First-principles data

Compound, Space group, Case, Method, Result
Mg2GeSiN4, #7, +1.5% strain applied along the [001] axis, SevenNet-l3i5 (machine-learned potential), volume 11.6 Å³/atom
Zn5HgS6, P3m1, -, PET-OMat-S (machine-learned potential), formation energy -0.68 eV/atom
Sn3GeO8, Cmmm, -, GGA-PBE, electron effective mass 0.17 m_e
In3GaTe2Se2, P3m1, -, PET-OMAD-S+D3(BJ) (machine-learned potential), bulk modulus 33 GPa
Ru2GeSi, #4, -0.8% strain applied along the [010] axis, GGA-PBE, volume 13.9 Å³/atom
Ni2Na, #227, -, GGA-PBEsol, density 5.746 g/cm³; mean distance to the nearest neighbour 2.569 Å; lattice constant a 6.872 Å; mean distance from the Ni site to its 6 nearest neighbours 2.430 Å
Ti2TaHfO8, #47, "biaxial ε∥ = +0.5%, (001) plane", r²SCAN, magnetic moment 0.08 μB/atom
Pb2SSe, #166, -, PET-OMat-S (machine-learned potential), volume 28.5 Å³/atom